DFT results

Q: What does HISS give for the (100) surface of Tl2MnSiSe4 (I-42m) (11.9 Å film) (remark: not the ground state)?
A: The calculated band gap is 1.30 eV.

Q: What does PBEsol give for Cr(Sn) in a sheet of WSnS4 (1 in 6)?
A: The ΔE_sub is -1.42 eV.

Q: What does r2SCAN give for IrPtB4 (Pmm2)?
A: The average DOS within approximately ±0.4 eV of the Fermi level is 0.310 states/eV per atom and the ΔE_mix vs. Pmmn IrB2 and Pmmn PtB2 is 19.27 meV per atom.

Q: What does PBEsol give for Co3Ni4Cu (P4mm)?
A: The average DOS within approximately ±0.4 eV of the Fermi level is 1.197 states/eV per atom, the spin polarization P close to the Fermi level is -60.94 %, the isotropic shear modulus μ (Hill approximation) is 103.4 GPa, the modulus of elasticity (Hill average) is 268.9 GPa, the single-crystal elastic constant C11 is 407.5 GPa and the single-crystal elastic constant C12 is 81.27 GPa.

Task: estimate the PBEsol result for the (110) surface of AgInSn3 (C2/m) (12.7 Å film).
Answer: average DOS within approximately ±0.2 eV of the Fermi level 0.475 states/eV per atom

Task: estimate the PBEsol result for IrCo4Al5 (Cmmm).
Answer: bulk modulus B 203 GPa

Task: estimate the PBEsol result for ordered Hf0.75Ti0.25P (P3m1).
Answer: lowest ω_opt(Γ) (< 0 if imaginary) 90.51 cm-1

Q: What does PBEsol give for a thin (11-20)-oriented layer of CaNiSi2 (about 8 Å thick (on the ordered crystal's own axes), with Ba for the outermost Ca)?
A: The average DOS within approximately ±0.2 eV of the Fermi level is 0.484 states/eV per atom.

Q: What does r2SCAN give for K(i)⁰ in K2SrSnBr6 (R3) (30-atom cell, from the pure elements)?
A: The formation energy E_f is -0.29 eV.

Task: estimate the PBEsol result for a thin (110)-oriented layer of Hf2RhZn (about 9 Å thick, with Cu for the outermost Rh).
Answer: avg. NN distance r_NN 2.734 Å, out-of-plane distance between the outermost atoms 7.160 Å and nearest-neighbor distance between a substituted site and the rest of the film 2.731 Å

Q: What does PBEsol give for a (100)-oriented surface of Cs2SnCl2At2 (I4/mmm) (13.9 Å film)?
A: The IP is 4.61 eV.

Q: What does PBEsol give for Pb2CdS3 (Imm2)?
A: The Θ_D (elastic) is 194.9 K.